Relaxed structures from a DFT study of P on Si's site at the Si core of the Lomer edge dislocation in SiC (F-43m)

They can include metastable forms and reference structures, such as a clean host or a free molecule. Learned potentials proposed many of the starting structures, and made any amorphous part.

The defect in the dipole's cell (C280PSi279, charge -1), relaxed in r2SCAN:
560
Lattice="15.3561 -15.482 -1.5404 15.3562 15.482 1.5401 0 0 12.3218" pbc="T T T"
C 8.188 -4.142 -0.059
Si 15.315 -13.818 0.001
C 13.917 -12.65 0.001
C 16.971 -12.725 0.001
Si 15.752 -9.397 0.001
Si 18.833 -9.443 0.002
Si 12.74 -9.32 0.001
Si 9.729 -9.212 0.001
C 20.433 -8.355 0.001
C 14.277 -8.265 0.001
C 17.316 -8.306 0.002
C 8.186 -8.197 0.001
C 11.268 -8.207 0.001
Si 6.636 -5.164 -0.01
Si 9.742 -5.163 -0.01
Si 12.746 -5.073 0.001
Si 15.74 -4.989 0.002
Si 18.825 -4.951 0.002
Si 21.965 -4.886 0.001
Si 25.116 -4.884 0
C 5.177 -4.058 0.001
C 11.2 -4.058 0
C 14.167 -3.906 0.001
C 17.218 -3.861 0.002
C 20.341 -3.793 0.002
C 26.745 -3.79 0
C 23.542 -3.694 0.001
Si 7.045 -1.031 0.018
Si 9.337 -1.03 0.017
Si 4.178 -0.673 0.004
Si 12.205 -0.672 0.003
Si 1.125 -0.58 0.001
Si 15.254 -0.581 0.002
Si 18.355 -0.519 0.002
Si 28.731 -0.515 0
Si 21.548 -0.371 0.002
Si 25.533 -0.368 0.001
C 15.066 -14.903 1.541
Si 14.075 -11.563 1.541
Si 17.126 -11.63 1.542
C 18.762 -10.563 1.542
C 15.665 -10.489 1.542
C 12.676 -10.373 1.541
Si 8.188 -7.185 1.539
Si 11.273 -7.183 1.538
Si 14.292 -7.195 1.541
Si 17.33 -7.192 1.542
Si 20.437 -7.201 1.542
Si 23.542 -7.205 1.541
C 6.649 -6.164 1.533
C 9.726 -6.164 1.533
C 12.778 -6.117 1.541
C 15.79 -6.083 1.542
C 18.869 -6.077 1.542
C 21.989 -6.038 1.541
Si 8.19 -3.161 1.542
Si 5.244 -3.015 1.545
Si 11.137 -3.015 1.544
Si 14.05 -2.82 1.543
Si 17.101 -2.757 1.543
Si 20.255 -2.666 1.543
Si 26.827 -2.666 1.54
Si 23.537 -2.537 1.541
C 6.77 -2.052 1.54
C 9.609 -2.051 1.54
C 3.929 -1.758 1.541
C 12.451 -1.758 1.54
C 15.471 -1.67 1.541
C 18.565 -1.613 1.542
C 28.526 -1.609 1.54
C 21.774 -1.482 1.542
C 25.314 -1.479 1.541
Si 6.243 1.438 1.542
Si 10.141 1.435 1.54
Si 3.05 1.6 1.542
Si 13.328 1.598 1.54
Si 16.414 1.661 1.541
Si 19.432 1.756 1.541
Si 27.649 1.758 1.541
Si 22.25 2.082 1.542
Si 24.831 2.083 1.541
C 8.185 2.408 1.539
C 4.784 2.651 1.54
C 11.592 2.654 1.536
C 14.76 2.76 1.538
C 17.812 2.832 1.54
C 20.698 3.047 1.542
C 26.385 3.048 1.541
C 23.541 3.321 1.541
Si 6.623 5.945 1.541
Si 9.75 5.943 1.54
Si 12.897 6.038 1.539
Si 15.977 6.083 1.54
Si 18.988 6.16 1.541
Si 21.999 6.27 1.542
C 8.187 7.109 1.54
C 11.296 7.129 1.539
C 14.414 7.179 1.539
C 17.452 7.219 1.54
C 20.46 7.275 1.542
Si 18.988 10.408 1.541
Si 12.904 10.532 1.54
Si 15.993 10.493 1.54
C 14.515 11.624 1.54
C 17.567 11.578 1.54
Si 15.314 -13.818 3.081
C 16.97 -12.724 3.082
C 13.916 -12.65 3.082
Si 15.752 -9.396 3.082
Si 18.833 -9.444 3.082
Si 12.738 -9.316 3.08
Si 9.728 -9.208 3.081
C 20.433 -8.355 3.082
C 14.277 -8.264 3.081
C 17.316 -8.307 3.082
C 8.186 -8.191 3.08
C 11.266 -8.201 3.079
Si 6.647 -5.158 3.081
Si 9.731 -5.157 3.081
Si 12.743 -5.07 3.082
Si 15.74 -4.989 3.082
Si 18.826 -4.951 3.083
Si 21.965 -4.886 3.082
Si 25.115 -4.884 3.081
C 8.188 -4.176 3.071
C 5.177 -4.058 3.081
C 11.2 -4.058 3.08
C 14.169 -3.907 3.081
C 17.22 -3.861 3.082
C 20.341 -3.793 3.082
C 26.745 -3.79 3.08
C 23.542 -3.694 3.081
Si 7.04 -1.035 3.085
Si 9.341 -1.034 3.084
Si 4.176 -0.673 3.083
Si 12.207 -0.673 3.082
Si 1.123 -0.58 3.081
Si 15.256 -0.582 3.082
Si 18.357 -0.519 3.082
Si 28.73 -0.515 3.081
Si 21.548 -0.371 3.082
Si 25.533 -0.368 3.081
C 5.898 0.375 3.081
C 10.481 0.375 3.079
C 2.799 0.516 3.082
C 13.581 0.517 3.079
C 16.667 0.578 3.081
C 19.76 0.674 3.081
C 27.327 0.676 3.081
C 22.723 1.067 3.082
C 24.361 1.069 3.081
Si 8.187 3.584 3.081
Si 4.911 3.763 3.082
Si 11.464 3.764 3.078
Si 14.603 3.852 3.079
Si 17.652 3.917 3.081
Si 20.604 4.096 3.082
Si 26.478 4.098 3.081
Si 23.541 4.284 3.082
C 6.596 4.781 3.081
C 9.776 4.781 3.079
C 12.967 4.921 3.078
C 16.064 4.995 3.079
C 19.052 5.109 3.082
C 22.011 5.269 3.082
C 25.072 5.269 3.082
Si 11.291 8.281 3.08
Si 14.4 8.29 3.079
Si 17.439 8.285 3.081
Si 20.458 8.298 3.078
C 9.741 9.446 3.08
C 12.861 9.408 3.08
C 15.942 9.401 3.08
C 18.953 9.366 3.081
Si 14.631 12.725 3.081
Si 17.686 12.662 3.082
C 16.266 13.814 3.081
C 15.066 -14.903 4.621
Si 14.074 -11.561 4.622
Si 17.126 -11.63 4.622
C 18.762 -10.563 4.623
C 15.664 -10.489 4.622
C 12.674 -10.37 4.621
Si 8.188 -7.182 4.621
Si 11.274 -7.183 4.621
Si 14.292 -7.195 4.622
Si 17.33 -7.192 4.623
Si 20.437 -7.201 4.622
Si 23.542 -7.205 4.621
C 6.642 -6.171 4.621
C 9.733 -6.171 4.621
C 12.779 -6.118 4.621
C 15.791 -6.083 4.622
C 18.87 -6.077 4.623
C 21.989 -6.038 4.622
Si 8.19 -3.172 4.621
Si 5.247 -3.014 4.621
Si 11.134 -3.014 4.621
Si 14.05 -2.82 4.622
Si 17.101 -2.757 4.623
Si 20.256 -2.666 4.623
Si 26.827 -2.666 4.62
Si 23.537 -2.537 4.622
C 6.772 -2.052 4.621
C 9.606 -2.052 4.62
C 3.929 -1.758 4.621
C 12.451 -1.758 4.621
C 15.471 -1.67 4.621
C 18.565 -1.613 4.622
C 28.526 -1.61 4.621
C 21.774 -1.482 4.622
C 25.313 -1.48 4.621
Si 6.24 1.44 4.621
Si 10.144 1.437 4.62
Si 3.05 1.6 4.622
Si 13.329 1.598 4.62
Si 16.415 1.662 4.621
Si 19.433 1.757 4.622
Si 27.649 1.759 4.621
Si 22.251 2.082 4.623
Si 24.831 2.084 4.622
C 8.185 2.409 4.62
C 4.782 2.653 4.622
C 11.595 2.656 4.618
C 14.761 2.76 4.619
C 17.813 2.833 4.621
C 20.699 3.048 4.623
C 26.385 3.049 4.622
C 23.541 3.321 4.622
Si 6.623 5.944 4.621
Si 9.75 5.943 4.62
Si 12.896 6.037 4.619
Si 15.977 6.084 4.62
Si 18.99 6.164 4.62
Si 22 6.274 4.621
C 8.187 7.109 4.621
C 11.296 7.129 4.62
C 14.414 7.179 4.619
C 17.453 7.219 4.621
C 20.463 7.281 4.619
Si 18.991 10.411 4.622
Si 12.904 10.532 4.62
Si 15.993 10.493 4.621
C 14.513 11.624 4.621
C 17.565 11.577 4.621
Si 15.315 -13.818 6.161
C 16.97 -12.724 6.162
C 13.916 -12.65 6.161
Si 15.752 -9.396 6.162
Si 18.833 -9.443 6.163
Si 12.738 -9.316 6.162
Si 9.728 -9.208 6.162
C 20.433 -8.355 6.162
C 14.277 -8.264 6.162
C 17.316 -8.306 6.163
C 8.186 -8.191 6.163
C 11.266 -8.201 6.164
Si 6.647 -5.158 6.162
Si 9.731 -5.157 6.162
Si 12.743 -5.07 6.161
Si 15.74 -4.989 6.162
Si 18.826 -4.951 6.163
Si 21.965 -4.886 6.162
Si 25.115 -4.884 6.161
C 8.188 -4.176 6.171
C 5.177 -4.058 6.162
C 11.2 -4.059 6.161
C 14.169 -3.907 6.162
C 17.219 -3.861 6.162
C 20.341 -3.793 6.163
C 26.745 -3.79 6.161
C 23.542 -3.694 6.162
Si 7.04 -1.035 6.157
Si 9.341 -1.034 6.156
Si 4.176 -0.673 6.16
Si 12.207 -0.673 6.16
Si 1.123 -0.581 6.161
Si 15.256 -0.582 6.161
Si 18.357 -0.519 6.162
Si 28.73 -0.515 6.161
Si 21.548 -0.371 6.163
Si 25.533 -0.369 6.162
C 5.898 0.375 6.163
C 10.482 0.375 6.16
C 2.799 0.516 6.162
C 13.581 0.516 6.159
C 16.667 0.577 6.161
C 19.76 0.674 6.161
C 27.327 0.676 6.162
C 22.723 1.067 6.162
C 24.361 1.068 6.162
Si 8.187 3.584 6.16
Si 4.911 3.763 6.163
Si 11.464 3.764 6.159
Si 14.604 3.852 6.16
Si 17.653 3.918 6.161
Si 20.605 4.098 6.162
Si 26.477 4.1 6.161
Si 23.541 4.285 6.162
C 6.596 4.781 6.162
C 9.776 4.781 6.16
C 12.967 4.921 6.159
C 16.064 4.995 6.16
C 19.054 5.112 6.162
C 22.012 5.271 6.162
C 25.071 5.272 6.162
Si 11.291 8.281 6.16
Si 14.4 8.29 6.16
Si 17.438 8.286 6.161
Si 20.456 8.298 6.162
C 9.741 9.446 6.161
C 12.861 9.408 6.16
C 15.941 9.401 6.161
C 18.952 9.365 6.161
Si 14.63 12.725 6.161
Si 17.686 12.662 6.161
C 16.265 13.814 6.161
C 15.068 -14.904 7.702
Si 14.075 -11.563 7.702
Si 17.126 -11.629 7.702
C 18.762 -10.563 7.703
C 15.665 -10.489 7.702
C 12.676 -10.373 7.701
Si 8.187 -7.185 7.704
Si 11.273 -7.183 7.705
Si 14.292 -7.195 7.702
Si 17.33 -7.191 7.703
Si 20.437 -7.201 7.703
Si 23.542 -7.205 7.701
C 6.649 -6.164 7.71
C 9.726 -6.164 7.709
C 12.778 -6.117 7.702
C 15.79 -6.083 7.703
C 18.869 -6.077 7.703
C 21.989 -6.038 7.702
Si 8.19 -3.161 7.7
Si 5.244 -3.015 7.698
Si 11.137 -3.015 7.698
Si 14.05 -2.82 7.701
Si 17.101 -2.757 7.703
Si 20.255 -2.666 7.703
Si 26.827 -2.666 7.701
Si 23.537 -2.537 7.702
C 6.77 -2.052 7.701
C 9.609 -2.051 7.701
C 3.929 -1.758 7.702
C 12.451 -1.758 7.701
C 15.471 -1.67 7.702
C 18.565 -1.613 7.703
C 28.526 -1.61 7.701
C 21.774 -1.482 7.703
C 25.314 -1.48 7.702
Si 6.243 1.438 7.701
Si 10.141 1.435 7.699
Si 3.05 1.6 7.702
Si 13.328 1.598 7.7
Si 16.414 1.661 7.701
Si 19.432 1.757 7.702
Si 27.649 1.759 7.701
Si 22.251 2.082 7.702
Si 24.831 2.084 7.701
C 8.185 2.408 7.702
C 4.784 2.651 7.705
C 11.592 2.654 7.701
C 14.76 2.76 7.7
C 17.813 2.833 7.7
C 20.699 3.048 7.702
C 26.385 3.049 7.701
C 23.541 3.321 7.702
Si 6.623 5.945 7.702
Si 9.75 5.943 7.7
Si 12.897 6.038 7.7
Si 15.977 6.084 7.7
Si 18.99 6.164 7.703
Si 22 6.274 7.703
C 8.187 7.109 7.701
C 11.296 7.129 7.7
C 14.414 7.179 7.7
C 17.453 7.22 7.702
C 20.463 7.281 7.704
Si 18.991 10.411 7.701
Si 12.904 10.532 7.701
Si 15.993 10.493 7.701
C 14.513 11.624 7.701
C 17.565 11.577 7.701
Si 15.315 -13.818 9.242
C 13.917 -12.65 9.242
C 16.971 -12.724 9.242
Si 15.752 -9.397 9.243
Si 18.833 -9.443 9.243
Si 12.74 -9.32 9.241
Si 9.729 -9.212 9.242
C 20.433 -8.354 9.243
C 14.277 -8.265 9.242
C 17.316 -8.306 9.243
C 8.186 -8.197 9.242
C 11.268 -8.207 9.241
Si 12.746 -5.073 9.241
Si 15.74 -4.989 9.243
Si 18.825 -4.951 9.243
Si 21.965 -4.886 9.243
Si 25.116 -4.884 9.242
C 5.177 -4.058 9.242
C 11.2 -4.058 9.241
C 14.167 -3.906 9.243
C 17.218 -3.861 9.243
C 20.341 -3.793 9.243
C 26.745 -3.79 9.241
C 23.542 -3.694 9.242
Si 7.044 -1.031 9.224
Si 9.337 -1.03 9.224
Si 4.178 -0.673 9.239
Si 12.205 -0.672 9.238
Si 1.125 -0.58 9.241
Si 15.254 -0.581 9.241
Si 18.355 -0.519 9.243
Si 28.731 -0.515 9.241
Si 21.548 -0.371 9.243
Si 25.533 -0.368 9.242
C 5.9 0.37 9.25
C 10.48 0.369 9.247
C 2.801 0.516 9.243
C 13.579 0.516 9.24
C 16.666 0.577 9.241
C 19.76 0.674 9.242
C 27.328 0.676 9.242
C 22.723 1.067 9.243
C 24.361 1.068 9.242
Si 8.187 3.586 9.241
Si 4.911 3.765 9.243
Si 11.464 3.766 9.239
Si 14.603 3.852 9.24
Si 17.652 3.917 9.241
Si 20.604 4.096 9.242
Si 26.478 4.098 9.241
Si 23.541 4.284 9.242
C 6.596 4.782 9.242
C 9.776 4.782 9.24
C 12.967 4.922 9.239
C 16.064 4.995 9.24
C 19.052 5.109 9.241
C 22.011 5.269 9.242
C 25.072 5.269 9.241
Si 11.291 8.281 9.241
Si 14.4 8.29 9.24
Si 17.439 8.285 9.242
Si 20.458 8.298 9.245
C 9.741 9.446 9.241
C 12.861 9.408 9.241
C 15.942 9.402 9.241
C 18.953 9.366 9.242
Si 14.631 12.725 9.241
Si 17.686 12.662 9.24
C 16.266 13.814 9.242
Si 6.636 -5.164 9.252
Si 9.741 -5.163 9.252
C 8.188 -4.142 9.301
C 15.068 -14.904 10.782
Si 14.076 -11.563 10.782
Si 17.127 -11.63 10.783
C 18.762 -10.563 10.783
C 15.665 -10.489 10.783
C 12.676 -10.373 10.782
Si 8.188 -7.193 10.782
Si 11.279 -7.192 10.782
Si 14.293 -7.196 10.783
Si 17.33 -7.192 10.784
Si 20.437 -7.201 10.783
Si 23.542 -7.205 10.782
C 6.641 -6.179 10.782
C 9.734 -6.18 10.782
C 12.779 -6.119 10.782
C 15.79 -6.083 10.783
C 18.869 -6.077 10.784
C 21.989 -6.038 10.783
P 8.19 -3.16 10.782
Si 5.245 -3.03 10.782
Si 11.135 -3.029 10.782
Si 14.043 -2.821 10.783
Si 17.097 -2.757 10.784
Si 20.254 -2.666 10.784
Si 26.828 -2.666 10.781
Si 23.537 -2.537 10.783
C 6.815 -2.089 10.782
C 9.563 -2.089 10.781
C 3.953 -1.755 10.782
C 12.427 -1.755 10.782
C 15.462 -1.669 10.782
C 18.561 -1.613 10.783
C 28.53 -1.609 10.782
C 21.773 -1.482 10.783
C 25.315 -1.479 10.782
Si 6.243 1.442 10.782
Si 10.141 1.439 10.781
Si 3.051 1.601 10.783
Si 13.327 1.598 10.78
Si 16.414 1.661 10.782
Si 19.432 1.756 10.782
Si 27.65 1.759 10.782
Si 22.25 2.082 10.783
Si 24.831 2.083 10.782
C 8.185 2.409 10.781
C 4.784 2.653 10.783
C 11.592 2.656 10.779
C 14.76 2.76 10.78
C 17.812 2.832 10.781
C 20.698 3.047 10.783
C 26.385 3.048 10.782
C 23.541 3.321 10.782
Si 6.623 5.945 10.782
Si 9.75 5.944 10.781
Si 12.896 6.038 10.78
Si 15.977 6.083 10.781
Si 18.988 6.16 10.782
Si 21.999 6.27 10.782
C 8.187 7.11 10.782
C 11.296 7.13 10.781
C 14.413 7.179 10.78
C 17.452 7.219 10.782
C 20.46 7.275 10.782
Si 18.988 10.408 10.782
Si 12.904 10.532 10.781
Si 15.993 10.493 10.782
C 14.515 11.624 10.782
C 17.567 11.578 10.782
C 5.9 0.37 12.316
C 10.48 0.369 12.313
C 2.801 0.516 12.323
C 13.579 0.516 12.32
C 16.666 0.577 12.322
C 19.759 0.674 12.322
C 27.328 0.676 12.322
C 22.723 1.067 12.323
C 24.361 1.068 12.322
Si 8.187 3.586 12.322
Si 4.911 3.765 12.323
Si 11.464 3.765 12.32
Si 14.603 3.852 12.321
Si 17.652 3.916 12.322
Si 20.604 4.095 12.323
Si 26.478 4.098 12.322
Si 23.541 4.283 12.323
C 6.596 4.782 12.323
C 9.776 4.782 12.321
C 12.967 4.922 12.32
C 16.063 4.995 12.321
C 19.052 5.109 12.322
C 22.011 5.268 12.323
C 25.072 5.268 12.322
Si 11.291 8.281 12.321
Si 14.399 8.29 12.321
Si 17.437 8.284 12.322
Si 20.452 8.289 12.323
C 9.741 9.446 12.322
C 12.861 9.408 12.321
C 15.941 9.401 12.322
C 18.952 9.364 12.322
Si 14.634 12.725 12.322
Si 17.693 12.661 12.322
C 16.275 13.815 12.322
